crystal; system; method; remark; work function with the adsorbate [eV]
bare Co(0001) surface; intact adsorbed HfI4, coverage = 1.19/nm2; r²SCAN on r²SCAN+rVV10 geometries; -; 4.08
W(110) with half a monolayer of O adsorbed at three-fold hollows in a (2×1) pattern; adsorbed product of the step ZnEt2 → ZnEt* + Et*, coverage = 0.88/nm2; r²SCAN on r²SCAN+rVV10 geometries; the product may have lower forms; 4.71
clean (001) face of TiSi2 in the C54 structure; intact adsorbed SiH3Cl, coverage = 0.64/nm2; r²SCAN on r²SCAN+rVV10 geometries; "the thin slab distorts; the surface is metastable, as it has a lower form; at best metastable, as a reacted form is lower"; 4.36
bare Ta(110) surface; intact adsorbed SiMe3(NMe2), coverage = 0.81/nm2; r²SCAN on r²SCAN+rVV10 geometries; -; 3.44
bare Mo(110) surface; reacted NbCl5 (split into Cl2Nb (on Mo) and 3 × Cl (on Mo)), coverage = 0.89/nm2; r²SCAN on r²SCAN+rVV10 geometries; other products may be lower; 4.25
distorted cubic TaN(100) without adsorbates; reacted SiH3 (split into SiH (on N and Ta) and 2 × H (on Ta)), coverage = 0.65/nm2; r²SCAN on r²SCAN+rVV10 geometries; "the thin slab distorts; the surface is metastable, as it has a lower form; other products may be lower"; 3.73
bare Pt(111) surface; reacted Si2H6 (split into 2 × SiH (on Pt) and 4 × H (on Pt)), coverage = 0.94/nm2; r²SCAN on r²SCAN+rVV10 geometries; other products may be lower; 4.89
Ru(0001) slab with an ordered (2×2) overlayer of O adatoms in threefold hcp positions (¼ monolayer); intact adsorbed Co(CO)3(NO), coverage = 0.99/nm2; r²SCAN on r²SCAN+rVV10 geometries; -; 5.39
bare Ir(111) surface; adsorbed product of the step OH* → O* + H* (earlier: OH is adsorbed alone), coverage = 0.98/nm2; r²SCAN on r²SCAN+rVV10 geometries; the product may have lower forms; 5.63
bare Pd(111) surface; reacted HCl (split into Cl (on Pd) and H (on Pd)), coverage = 0.95/nm2; r²SCAN on r²SCAN+rVV10 geometries; other products may be lower; 5.38